{"compound": "bare Cu(111)", "system": "surface Cu atom (bonded to 9 Cu, and to Cl and P of the adsorbate; 0.2 Å above the adsorbate-free surface's top heavy atom) beside reacted PCl3 (split into P (on Cu) and 3 × Cl (on Cu)), coverage 1.14 per nm²", "method": "RPBE ΔSCF on r²SCAN+rVV10 geometries", "remark": "its lab check passed, but had no case like this; other products may be lower", "core-level Cu 2p3/2 binding energy (from the Fermi level, calibrated to one measured line) [eV]": 932.50, "core-level Cu 2p3/2 binding-energy shift (relative to the substrate's own line) [eV]": -0.31}